1. NbTa2Si3C6 (P3m1): SOGGA11 density of states within about 0.4 eV of the Fermi level 0.219 states/eV per atom
2. Sn5PbSe6(010) surface (C2/m), 19.0 Å thick layer: HSEsol+SOC electron affinity 4.47 eV
3. rock salt yttrium antimonide (Fm-3m): PET-OMat-S (machine-learned potential) shear modulus (Hill average) 31.20 GPa, Young's modulus (Hill average) 79.73 GPa, elastic constant C11 138.8 GPa, elastic constant C12 20.30 GPa, elastic constant C44 19.69 GPa, Poisson's ratio (Hill average) 0.278
4. PdTl2ClBr3 (Amm2), neutral v_Br center (site 2 of 2), 28-atom simulation cell: SCAN net spin moment of the cell 1 μB, largest spin moment on one atom 0.686 μB
5. MoWS3Se, sheet: WC (remark: doubtful) ionization potential 5.93 eV
6. Mo2W2Ta(0001) surface (R-3m), 4.6 Å thick layer: r2SCAN density of states within about 0.2 eV of the Fermi level 1.101 states/eV per atom
7. Zn4CdO5 (I-4), N_O center (next to 1 Cd and 3 Zn), site fraction 1/15: PBEsol net spin moment of the cell 0.977 μB, largest spin moment on one atom 0.328 μB
8. gadolinium niobate(010) surface (P2/c), 10.9 Å thick layer: PBEsol mean distance to the nearest neighbour 1.935 Å, distance between the film's outermost nuclei 10.13 Å, shortest distance between two atoms 1.829 Å
9. CuPt3Sc2Si4 (P-4m2), Co_Pt center (12-fold site), site fraction 1/12: PBEsol density of states within about 0.4 eV of the Fermi level 0.479 states/eV per atom
10. Ru2Y3Ge4(010) surface (C2/m), 8.6 Å thick layer: vdW-DF work function 3.59 eV
11. Pt3ZrS3Se5 (Pm): r2SCAN+D3(BJ) calculated widest gap near the Fermi level 0.395 eV, calculated gap between filled and empty levels 0.395 eV
12. Ag2SiSe3 (P21/c): PET-OMat-S (machine-learned potential) energy of formation -0.27 eV per atom
13. Al3In4PAs6 (R3m), Ti_In center (site 1 of 4), site fraction 1/12: PBEsol (remark: doubtful: it relaxed to a cell whose proportions differ from the given one's by over 8%) net spin moment of the cell 0.993 μB, largest spin moment on one atom 0.695 μB
14. Pd2GeSi (P4mm): r2SCAN density of states within about 0.4 eV of the Fermi level 0.260 states/eV per atom
15. Hg2MgS3 (Cmc21): PBEsol shear modulus (Hill average) 15.94 GPa, Young's modulus (Hill average) 43.84 GPa, Poisson's ratio (Hill average) 0.375, longitudinal speed of sound in a polycrystal 3.673 km/s, transverse speed of sound in a polycrystal 1.641 km/s, elastic Debye temperature 190.1 K
16. Ir3Nb (P63/mmc): PBEsol bulk modulus 346 GPa